DFT results

Pnma Ca$_{2}$SiO$_{4}$(010)/P2/c YTaO$_{4}$(001) / r2SCAN+rVV10 with HSE06 band edges / VBO (film − the substrate): 1.23 eV / CBO (film − the substrate): 1.52 eV
Pnma LaLuO$_{3}$(001)/P6$_{3}$22 CaTa$_{4}$O$_{11}$(10$\bar{1}$2) / r2SCAN+rVV10 with HSE06 band edges / VBO (film − the substrate): 0.29 eV / CBO (film − the substrate): 1.90 eV
Hf3Mn on amorphous Al2O3 / r2SCAN with HSE06 band edges (remark: a learned potential made the glass; doubtful) / Φ$_{Bp}$: 4.612 eV
crystalline MoWC2 on amorphous HfO2 with 2 O/nm² between them / DFT-r2SCAN (remark: a learned potential made the glass) / work function of the separated electrode: 5.291 eV / work of separation with slabs frozen at the interface geometry: 2.621 J m-2
F$\bar{4}$3m AlP(110)/P$\bar{4}$m2 AlGaAs$_{2}$(100) [zincblende (110)] / r2SCAN+rVV10 with HSE06 band edges (remark: not checked against measurements) / VBO (film − the substrate): -1.01 eV / CBO (film − the substrate): -0.50 eV
F$\bar{4}$3m CuI(110)/P$\bar{4}$m2 InGaAs$_{2}$(100) [zincblende (110)], lattice match 3 / DFT-HSE06 (remark: this method missed its lab check) / VBO (film − the substrate): 0.51 eV / CBO (film − the substrate): 2.47 eV
In0.375Ga0.625Sb/Al0.0625Ga0.9375Sb on Al0.0625Ga0.9375Sb(001) / HSE06 + spin-orbit coupling / CBO (second layer − the first layer): 0.148 eV / VBO (first layer − the second layer): 0.158 eV / calculated energy gap of the first layer: 0.331 eV / calculated energy gap of the second layer: 0.637 eV
Pd(111)/lithium niobate-type LiNbO$_{3}$(11$\bar{2}$0) interface / r2SCAN+rVV10 / separation between the metal and substrate slabs: 1.80 Å
β-(Al0.125Ga0.875)2O3/β-AlGaO3 heterostructure on β-(Al0.125Ga0.875)2O3(001) / a dielectric-dependent hybrid + spin-orbit coupling (remark: this method failed a lab check: barrier for holes) / VBO (first layer − the second layer): 0.085 eV
P6/mmm TaB2(0001) on Pmc21 ScAlN2(010) [wurtzite (10-10)] / r2SCAN+rVV10 (remark: this method failed a lab check: work of separation) / work of separation: 2.39 J m-2
P63mc ZnO(11-20) on Fm-3m LiBr(100) / r2SCAN+rVV10 / work of separation: 1.22 J m-2 / shortest distance across the interface: 1.90 Å / dipole potential step across the interface: 0.06 eV
R$\bar{3}$m RbHoS$_{2}$(10$\bar{1}$4) with an Amm2 BaTiO$_{3}$(010) overlayer / r2SCAN+rVV10 / work of separation: 0.91 J m-2 / shortest distance across the interface: 2.18 Å / dipole potential step across the interface: -0.47 eV
a-Zn$_{0.9}$Al$_{0.1}$O$_{0.76}$N$_{0.19}$ deposited on Si / dielectric-dependent PBE0 (remark: a learned potential made the glass; this method failed its lab check) / calculated band gap of the dielectric: 2.456 eV
Fm$\bar{3}$m Yb(110)/F$\bar{4}$3m GaN(110) / r2SCAN+rVV10 with HSE06 band edges (remark: this method failed a lab check: a barrier's change between two metals on one substrate) / Φ$_{Bn}$: 1.25 eV / Φ$_{Bp}$: 1.76 eV
MoRh deposited on a-HfO$_{2}$ / r2SCAN with HSE06 band edges (remark: a learned potential made the glass; doubtful) / Φ$_{Bp}$: 3.675 eV
Sr$_{5}$Ge$_{3}$/InAlP$_{2}$(001) Schottky contact / r2SCAN with HSE06 band edges (remark: this method failed its lab check) / Φ$_{Bn}$: 1.03 eV / Φ$_{Bp}$: 1.20 eV
β-Ga$_{2}$O$_{3}$/β-Al$_{0.5}$In$_{0.5}$GaO$_{3}$ heterostructure on β-In$_{0.25}$Ga$_{1.75}$O$_{3}$($\bar{2}$01) / a dielectric-dependent hybrid + spin-orbit coupling (remark: this method failed a lab check: barrier for holes) / VBO (first layer − the second layer): -0.325 eV
Hf$_{2}$Cu/Ge(100) Schottky contact / DFT-r2SCAN / specific interfacial energy: -0.11 J m-2
Rh(111) contact to single-layer WSe$_{2}$ / r2SCAN+rVV10 with HSE06 band edges (remark: this method failed a lab check: a barrier's change between two contacts, against spectra) / Φ$_{Bn}$: 0.966 eV / Φ$_{Bp}$: 0.783 eV
P6$_{3}$cm YInO$_{3}$(11$\bar{2}$0) with a Pm$\bar{3}$m LaCd(110) overlayer / r2SCAN+rVV10 (remark: this method failed a lab check: work of separation) / work of separation: 2.09 J m-2
P6$_{3}$mc AlN(11$\bar{2}$0) with an I4/m Nb$_{5}$Te$_{4}$(110) overlayer / r2SCAN+rVV10 / shortest distance across the interface: 2.37 Å / dipole potential step across the interface: 0.30 eV
PbSnO$_{3}$/KTa$_{0.25}$Sb$_{0.75}$O$_{3}$ heterostructure on PbSnO$_{3}$(001) / a dielectric-dependent hybrid + spin-orbit coupling (remark: this method failed a lab check: barrier for electrons) / CBO (second layer − the first layer): -1.417 eV
Cr(100) contact to single-layer MoTe$_{2}$ / r2SCAN+rVV10 (remark: the sheet didn't stay whole) / unrelaxed interfacial cleavage energy: 1.903 J m-2 / sheet-to-surface distance: 2.361 Å / work function Φ of the contact: 4.138 eV / vacuum level with the sheet relative to that without it: 0.156 eV
Nb$_{2}$Se$_{3}$/AlGaN$_{2}$(000$\bar{1}$) Schottky contact / r2SCAN with HSE06 band edges (remark: this method failed its lab check) / Φ$_{Bn}$: 2.93 eV / Φ$_{Bp}$: 1.26 eV